Calculated properties

When trigonal Ga2BNAs2 [P3m1] is calculated with vdW-DF2, the electronic DOS in a window of about ±0.4 eV centered on the Fermi energy is 0.126 states/eV per atom. When orthorhombic molybdenum niobium sulfide MoNbS4 [Pmmn] is calculated with HSE06+D3(BJ), the electronic DOS in a window of about ±0.4 eV centered on the Fermi energy is 0.322 states/eV per atom. We ran DFT-PBEsol on orthorhombic intermetallic Ta3WAl12 [Immm] (under biaxial strain of +3% in the (001) plane) and found that its electronic DOS in a window of about ±0.4 eV centered on the Fermi energy is 0.315 states/eV per atom, its strain energy Es is 28.32 meV/atom and its ⟨σ∥⟩ (tension positive) is 9.217 GPa. We ran BEEF-vdW on monoclinic BaSrCa2Zn4Ge4 [C2/m] (in the unit cell of BaSrCa2Zn4Sn4) (remark: doubtful) and found that its electronic DOS in a window of about ±0.4 eV centered on the Fermi energy is 0.204 states/eV per atom. We ran DFT-PBEsol on orthorhombic palladium copper antimonide Pd2CuSb [Immm] and found that its electronic DOS in a window of about ±0.4 eV centered on the Fermi energy is 0.446 states/eV per atom. We ran rev-vdW-DF2 on Ge8SiC7 [P3m1] (at 1 GPa) and found that its electronic DOS in a window of about ±0.4 eV centered on the Fermi energy is 0.248 states/eV per atom. When monoclinic hafnium cobalt nickel silicide Hf4CoNi3Si4 [Pm] is calculated with DFT-PBEsol, the electronic DOS in a window of about ±0.4 eV centered on the Fermi energy is 0.557 states/eV per atom. We ran DFT-PBEsol on tetragonal intermetallic Ta2Ag9Ni [P4/mmm] and found that its electronic DOS in a window of about ±0.4 eV centered on the Fermi energy is 1.086 states/eV per atom, its spin polarization P close to the Fermi level is 2.24 % and its maximum spin magnetic moment on a single atom is 0.742 Bohr magnetons.